DFT results

| formula | functional | d_reactant(B-F), leaving ligand [angstrom] | total WMBO to the leaving ligand | relaxed force constant of the cleaved bond, before cleavage [N/m] | sum of Bader atomic charges over the leaving ligand in the reactant [e] | electronic dissociation energy to unrelaxed fragments [kJ/mol] |
|---|---|---|---|---|---|---|
| the gas-phase reaction BF2Cl → BFCl + F | PBE0-D3(BJ) | 1.311 | 0.98 | 709 | -0.83 | 693 |